Simulation summary

When substitutional O on the N site near the interface of Al$_2$O$_3$ on Al$_{0.25}$Ga$_{0.75}$N(0001) (3.6 Å from the Al$_2$O$_3$/Ga-face Al$_{0.25}$Ga$_{0.75}$N(0001) interface (interface 1), on the Al$_{0.25}$Ga$_{0.75}$N side) is calculated with HISS (remark: one site in one model; a metastable level in HSE06; the same calculation in HSE06 missed its lab check), the thermodynamic charge transition level ε(+1/0) referenced to the Al$_{0.25}$Ga$_{0.75}$N valence band maximum is 4.59 eV and the thermodynamic charge transition level ε(0/-1) referenced to the Al$_{0.25}$Ga$_{0.75}$N valence band maximum is 4.02 eV.
We ran DFT (r2SCAN) on an N dangling bond (backed by two Si and one Ga) near the interface of Si3N4 on the polar faces of Al0.25Ga0.75N (1.3 Å into the amorphous Si3N4 from interface 1, the metal face, (0001), of Al0.25Ga0.75N against Si3N4) (remark: one site in one model; the glass itself may hold the carrier; the carrier is trapped on other atoms nearby; the same calculation in HSE06 missed its lab check) and found that its thermodynamic charge transition level ε(0/-1) referenced to the Al$_{0.25}$Ga$_{0.75}$N valence band maximum is 0.81 eV.